SrAg2In [Pnma] / DFT-r2SCAN / DOS at E<sub>F</sub>: 0.33 per eV per atom
PdCu<sub>3</sub>Zn<sub>6</sub> [P2<sub>1</sub>/m] / DFT-r2SCAN / DOS at E<sub>F</sub>: 0.25 per eV per atom
Co2Ni3Rh [C2/m] / DFT-r2SCAN / DOS at E<sub>F</sub>: 0.93 per eV per atom
TiPt<sub>2</sub>Zn<sub>2</sub> [C2/m] / DFT-r2SCAN / DOS at E<sub>F</sub>: 0.46 per eV per atom
EuPd<sub>2</sub>P<sub>2</sub> [I4/mmm] / DFT-r2SCAN / DOS at E<sub>F</sub>: 0.50 per eV per atom
CoB [I41/amd] / DFT-r2SCAN / DOS at E<sub>F</sub>: 0.38 per eV per atom
Sn3Se2S [Immm] / r2SCAN+rVV10 / DOS at E<sub>F</sub>: 0.012 per eV per atom
V8Al4CN3 [P-3m1] / DFT-r2SCAN / DOS at E<sub>F</sub>: 0.56 per eV per atom
HfRh<sub>6</sub>Zn<sub>5</sub> [Cmmm] / DFT-r2SCAN / DOS at E<sub>F</sub>: 0.36 per eV per atom
Sc<sub>2</sub>MnIr<sub>5</sub>B<sub>2</sub> [P4/mbm] / DFT-r2SCAN / DOS at E<sub>F</sub>: 0.28 per eV per atom
Sr<sub>2</sub>PdCu<sub>4</sub>Si<sub>3</sub> [P-4m2] / DFT-r2SCAN / DOS at E<sub>F</sub>: 0.40 per eV per atom
Pt<sub>3</sub>In<sub>2</sub>Sb [Cmcm] / DFT-r2SCAN / DOS at E<sub>F</sub>: 0.37 per eV per atom
MnPd3Pt [Cmcm] / DFT-r2SCAN / DOS at E<sub>F</sub>: 0.92 per eV per atom
Ni<sub>6</sub>Sb [R-3m] / DFT-r2SCAN / DOS at E<sub>F</sub>: 0.83 per eV per atom
La<sub>2</sub>Zn<sub>3</sub>Si [Fmmm] / DFT-r2SCAN / DOS at E<sub>F</sub>: 0.62 per eV per atom
PtCu<sub>2</sub>AuZn<sub>4</sub> [Pmm2] / DFT-r2SCAN / DOS at E<sub>F</sub>: 0.26 per eV per atom